compound  case  method  shortest Ir-C distance (center to ligand) [Å]  longest Ir-C distance (center to ligand) [Å]  smallest C-Ir-C angle [degrees]  largest C-Ir-C angle [degrees]  smallest C-Ir-allyl angle [degrees]  largest C-Ir-allyl angle [degrees]
gaseous Ir(allyl)(CO)3  name: (allyl)tricarbonyliridium  ωB97X-D3(BJ)  1.924  2.187  95  107  107  120